AlSi5Ge6 (P3m1), close pair
functional: GFN1-xTB (tight binding)
pairwise interaction energy ΔE$_{int}$ (positive = repulsive): 0.441 eV

Y2Sc2Si2O9F (P1), close pair
functional: revPBE
remark: doubtful: it includes the strain energy of another functional's geometry
pairwise interaction energy ΔE$_{int}$ (positive = repulsive): -1.613 eV